First-principles data

According to an independent-particle absorption spectrum (r2SCAN, shifted to HSE06's gap), cubic ordered Cu3Ta0.5Nb0.5S4 [F-43m, cubic] (gap: HSE06, wavelength: 589, thickness: 500) has a νd of 9.8.
According to an independent-particle absorption spectrum (r2SCAN+rVV10, shifted to HSE06's gap), tetragonal KAcSn2O6 [I-42m, tetragonal] (gap: HSE06, wavelength: 589, thickness: 500) has a νd of 32.2.
At the an independent-particle absorption spectrum (PBE, shifted to HSE06's gap) level, PmLuO3 [Cm] (gap: HSE06, wavelength: 589, thickness: 500) shows a νd of 41.8.
At the an independent-particle absorption spectrum (r2SCAN+U, shifted to HSE06's gap) level, orthorhombic Ca5Fe3O8 [F222, orthorhombic] (gap: HSE06, wavelength: 589, thickness: 500) shows a νd of 29.1.
At the an independent-particle absorption spectrum (r2SCAN, shifted to HSE06's gap) level, cubic CaLu2O4 [Fd-3m, cubic] (gap: HSE06, wavelength: 589, thickness: 500) shows a νd of 44.4.
At the an independent-particle absorption spectrum (r2SCAN, shifted to HSE06's gap) level, YNbO4 [P2/c] (gap: HSE06, wavelength: 589, thickness: 500) shows a νd of 36.0.
At the an independent-particle absorption spectrum (r2SCAN, shifted to HSE06's gap) level, monoclinic LiAlSeBr2 [Cc, monoclinic] (gap: HSE06, wavelength: 589, thickness: 500) shows a νd of 26.3.
At the an independent-particle absorption spectrum (r2SCAN, shifted to HSE06's gap) level, orthorhombic BaAlF5 [P2_12_12_1, orthorhombic] (gap: HSE06, wavelength: 589, thickness: 500) shows a νd of 114.2.
According to an independent-particle absorption spectrum (r2SCAN+rVV10, shifted to G0W0's gap), BaSe [Cmcm] (gap: G0W0, wavelength: 589, thickness: 500) has a νd of 15.3.